(111)Ge/GeO2 structure, Ge dangling bond (backed by three Ge) (charge 0; spin moment 1 μB; 1.0 Å into the Ge from the interface; nearest its centre are Ge at 0.0 Å, Ge at 2.4 Å and Ge at 2.4 Å) in a stack by PBEsol on HSE06 geometries (remark: atoms' shifts narrowly missed their lab check; one small model of the interface) => Ge 2p ΔBE due to the defect (initial state, single atom, r = 0.0 Å from the defect centre) 0.05 eV, initial-state ΔBE(Ge 2p) due to the defect (avg. of 3 atoms, 2.4 Å from defect center) 0.00 eV, O 1s ΔBE due to the defect (initial state, single atom, r = 3.4 Å from the defect centre) 0.06 eV, O 1s ΔBE due to the defect (initial state, single atom, r = 3.6 Å from the defect centre) 0.01 eV, initial-state ΔBE(Ge 2p) due to the defect (avg. of 2 atoms, 3.9 Å from defect center) 0.00 eV, initial-state ΔBE(Ge 2p) due to the defect (avg. of 4 atoms, 4.0 Å from defect center) 0.00 eV